- LaLu2O6Y (Pmn21, no. 31): r2SCAN (remark: doubtful: it includes the strain energy of another functional's geometry) E_form -3.83 eV atom⁻¹
- LiAgBi2ZrO4Se2 (I-4m2): TASK theoretical band-gap energy 1.82 eV
- Ba3Fe2HfO9 (P-3m1, no. 164), neutral missing Fe atom (VFe), 30-atom cell: r2SCAN total spin magnetic moment of the cell 9.999 Bohr magnetons, max. atomic spin moment ms 2.760 Bohr magnetons
- Pd6InSb (P-6m2), Zn substituting for In, 1 in 6: r2SCAN average DOS within approximately ±0.4 eV of the Fermi level 0.425 states/eV per atom
- NbSSe7W3 (Pm, no. 6): GFN1-xTB (tight binding) average DOS within approximately ±0.4 eV of the Fermi level 0.520 states/eV per atom
- NbS3Te3W2 (Cm, no. 8): rVV10 average DOS within approximately ±0.4 eV of the Fermi level 0.370 states/eV per atom
- AsCoHfZr (P21/m, no. 11): HISS average DOS within approximately ±0.2 eV of the Fermi level 0.426 states/eV per atom
- Cr2Rh2Ta7V (Cm, no. 8): OFR2 (remark: doubtful: it includes the strain energy of another functional's geometry) E_form -0.15 eV atom⁻¹
- AlCuNiZn (P4mm, no. 99): LDA average DOS within approximately ±0.4 eV of the Fermi level 0.343 states/eV per atom
- (1 1 0)-oriented InRh5Ta4 surface (P4/mmm, no. 123), 6.1 Å film: WC (remark: doubtful: it includes the strain energy of another functional's geometry) E_surf 2.57 J/m²
- GdB2, (11-20) film, about 8 Å thick, with Hf for the outermost Gd: r2SCAN total magnetic moment per atom 1.42 Bohr magnetons per atom
- C5Nb2Ti2W (R3m, no. 160), Hf-on-Nb substitution (HfNb) (site 2 of 2), 1 in 8: r2SCAN (remark: doubtful: the cells may differ in a second way, such as a distortion that only some of them made, so their differences needn't come from the stated change) average DOS within approximately ±0.4 eV of the Fermi level 0.283 states/eV per atom
- MgSi2SrZn2 (P-3m1, no. 164): r2SCAN cell parameter a 4.199 angstrom, cell parameter along the c axis 7.908 angstrom, volumetric mass density 4.109 g/cm³, average distance from each atom to its closest neighbor 2.645 angstrom, shortest interatomic contact 2.437 angstrom
- (1 0 0)-oriented Al5PSb4 surface (I-4, no. 82), 9.5 Å film: HSE06 (remark: doubtful: it includes the strain energy of another functional's geometry) E_surf 1.09 J/m²
- O4TiV (Pmc21, no. 26): PBEsol bulk modulus B0 41 GPa
- HfN5Sc4 (Immm, no. 71): PBEsol volume per atom 11.2 Å3/atom